First-principles data

hybrid DFT (HSE06) run on TiNiIrAl in F-43m finished: computed band gap = 1.22 eV
hybrid DFT (HSE06) run on rhombohedral RhY₇Br₁₂ in R3̄, #148 finished: computed band gap = 0.49 eV
r2SCAN+rVV10 run on triclinic C₁₂H₇Cl₄NO₂S in P1̄, #2 finished: computed band gap = 3.23 eV
hybrid DFT (HSE06) run on triclinic FeTlRbCl₄ in P1̄, #2 finished: computed band gap = 3.63 eV
hybrid DFT (HSE06) run on orthorhombic magnesium hydride in Pbca, #61 finished: computed band gap = 2.95 eV
hybrid DFT (HSE06) run on orthorhombic MnBa₂P₂ in Ibam, #72 finished: computed band gap = 1.26 eV
hybrid DFT (HSE06) run on vacancy-ordered double perovskite cesium hexachlorotungstate(IV) finished: computed band gap = 1.43 eV
hybrid DFT (HSE06) run on LiLa2VO6 in P-1 finished: computed band gap = 4.47 eV
DFT (r2SCAN) run on orthorhombic VHfSi in Pnma, #62 finished: computed band gap = 0.00 eV
DFT (r2SCAN) run on rhombohedral Sn₅Pt₅Zr₄Sc in R3m, #160 finished: computed band gap = 0.00 eV
hybrid DFT (HSE06) run on triclinic C₁₂H₁₂O₂S in P1, #1 finished: computed band gap = 3.30 eV
hybrid DFT (HSE06) run on monoclinic NpCu₂Tl₂S₄ in C2/m, #12 finished: computed band gap = 1.40 eV
hybrid DFT (HSE06) run on triclinic C₈H₈OS₂ in P1̄, #2 finished: computed band gap = 2.74 eV
hybrid DFT (HSE06) run on trigonal MnGdSbO₆ in P312, #149 finished: computed band gap = 4.18 eV
DFT (r2SCAN) run on Hf3CS3 in P21/m finished: computed band gap = 0.00 eV
hybrid DFT (HSE06) run on orthorhombic Ta₂CoSe₅ in Cmcm, #63 finished: computed band gap = 0.00 eV
hybrid DFT (HSE06) run on triclinic Ag₂Na₃HP₄O₁₄ in P1̄, #2 finished: computed band gap = 2.40 eV
hybrid DFT (HSE06) run on monoclinic CeRbS₂Cl in P2₁/m, #11 finished: computed band gap = 2.26 eV
hybrid DFT (HSE06) run on CaH3SBr3 in Cm finished: computed band gap = 5.60 eV
hybrid DFT (HSE06) run on orthorhombic SnCa₃Se₄ in Cmmm, #65 finished: computed band gap = 2.39 eV
hybrid DFT (HSE06) run on monoclinic KCsGeSe₂S in C2/m, #12 finished: computed band gap = 2.48 eV
hybrid DFT (HSE06) run on rhombohedral rubidium hexafluoroniobate in R3̄, #148 finished: computed band gap = 7.62 eV
hybrid DFT (HSE06) run on EuNiSbH in P3m1 finished: computed band gap = 0.00 eV
hybrid DFT (HSE06) run on triclinic WFe₂Li₄TeO₁₂ in P1, #1 finished: computed band gap = 1.46 eV
hybrid DFT (HSE06) run on MgAlCrO4 in Imma finished: computed band gap = 5.19 eV
hybrid DFT (HSE06) run on B2F4 in P21/c finished: computed band gap = 6.52 eV
hybrid DFT (HSE06) run on monoclinic In₃Hg₂CeBr₆ in C2/m, #12 finished: computed band gap = 0.00 eV
r2SCAN+U run on monoclinic BaNiP₂O₈ in C2/m, #12 finished: computed band gap = 0.99 eV
DFT (r2SCAN) run on orthorhombic CuY₃S₂ in Immm, #71 finished: computed band gap = 0.00 eV
DFT (r2SCAN) run on Zr2Co3Ge in R-3m finished: computed band gap = 0.00 eV
hybrid DFT (HSE06) run on orthorhombic Ti₂MgO₄ in Imma, #74 finished: computed band gap = 2.26 eV
r2SCAN+rVV10 run on monoclinic ThCu₂Rb₂Te₄ in C2/m, #12 finished: computed band gap = 0.62 eV